The Mo-N pair (Mo on Ru's site and interstitial N) in Ru (P63/mmc) (96-site supercell, 3.63 Å apart, sharing 2 host neighbours, N beside 6 Ru) was studied in r2SCAN, where its relaxation volume change ΔV$_{rel}$ on pairing equals -0.1 Å3, its largest shift in position of any host atom equals 0.14 Å, its Mo Bader charge equals 0.82 e, its shortest molybdenum-ruthenium distance equals 2.63 Å, its offset Δr(Mo) from the lattice site equals 0.02 Å and its N Bader charge equals -1.09 e.